Calculated properties

Within DFT (r2SCAN), In substituting for Si (site 2 of 4) in HfTi4Mo3Si8 (space group Pmm2) (1 in 16) (remark: doubtful: it includes the strain energy of another functional's geometry) is found to have a substitution energy of 0.93 eV.
Within DFT (r2SCAN), MgYAuAg (space group F-43m) is found to have a volume of 20.7 Å³/atom.
As measured, Bi4Ge3O12 (I-43d) has a band gap of 4.1 eV (eulytite, 298 K, approximate). Within hybrid DFT (HSE06), eulytite-type Bi$_4$Ge$_3$O$_{12}$ is found to have a theoretical widest gap near the Fermi level of 4.958 eV and a theoretical gap between filled and empty levels of 4.958 eV.
Experiment gives bulk BaPt2Sb2 (monoclinic variant of CaBe2Ge2 type, C2/m) a band gap of 0 eV (a metal, no gap). a (110)-oriented BaPt$_2$Sb$_2$ surface (space group C2/m) (4.8 Å film) was studied in HSE03, where its theoretical band gap equals 0.00 eV.
Within r2SCAN+rVV10+SOC, a neutral Sr vacancy (9-fold site) in Sr6AuN (space group C2/m) (32-atom cell) is found to have a density of states within about 0.4 eV of the Fermi level of 0.735 states/eV per atom.
A substitutional Ti impurity at the vanadium site (site 2 of 2) in Ta$_2$WV$_3$C$_6$ (space group P-1) (1 in 6) was studied in hybrid DFT (HSE06), where its density of states within about 0.4 eV of the Fermi level equals 0.269 states/eV per atom.
Within DFT (r2SCAN), a neutral Nb antisite on the Zr site in ZrNb$_4$VN$_6$ (space group R3) (48-atom cell) is found to have a density of states within about 0.4 eV of the Fermi level of 0.302 states/eV per atom.
a (010)-oriented AuNi$_3$Sn$_3$ surface (space group Cm) (6.0 Å film) was studied in r2SCAN+rVV10 (remark: doubtful: it includes the strain energy of another functional's geometry), where its surface energy equals 1.44 J/m2.
Within DD-RSH-CAM, a substitutional Ba impurity at the W site in 2H-WS$_2$ (space group P6$_3$/mmc) (1 in 8) (remark: doubtful: the moment doesn't fit the electron count, so bands are partly filled on this k-mesh) is found to have a net spin moment of the cell of 3.5 μB and a largest spin moment on one atom of 0.520 μB.
Within DFT (LDA), a neutral Al vacancy (10-fold site) in YAg$_6$Al$_4$ (space group P-6m2) (33-atom cell) is found to have a density of states within about 0.4 eV of the Fermi level of 0.406 states/eV per atom.
A neutral Fe antisite on the Ir site in Fe$_7$Ir (space group I4/mmm) (32-atom cell) was studied in optB86b-vdW, where its density of states within about 0.4 eV of the Fermi level equals 0.930 states/eV per atom, its spin polarisation near the Fermi level equals 20.17 %, its net spin moment of the cell equals 69.41 μB and its largest spin moment on one atom equals 2.419 μB.
Within r2SCAN+SOC, a substitutional In impurity at the Ag site (site 3 of 3) in Ag$_2$Cu (space group C2/m) (1 in 24) (remark: doubtful: it includes the strain energy of another functional's geometry) is found to have a substitution energy of -0.27 eV.
a (11-20)-oriented GdAl$_2$Si$_2$ surface (space group P-3m1) (8.3 Å film) was studied in DFT-PBEsol, where its surface energy equals 1.24 J/m2.
Y$_3$ScAg$_2$ (space group P4/mmm) was studied in hybrid DFT (HSE06) (remark: doubtful: it includes the strain energy of another functional's geometry), where its formation energy equals -0.19 eV/atom.
YZrBi (space group I4/mmm) was studied in SevenNet-0 (machine-learned potential), where its volume equals 27.0 Å³/atom.
Within r2SCAN+rVV10+SOC, a substitutional Cd impurity at the In site (site 2 of 3) in MgLa$_2$Zn$_3$In$_4$ (space group C222) (1 in 12) is found to have a density of states within about 0.4 eV of the Fermi level of 0.337 states/eV per atom.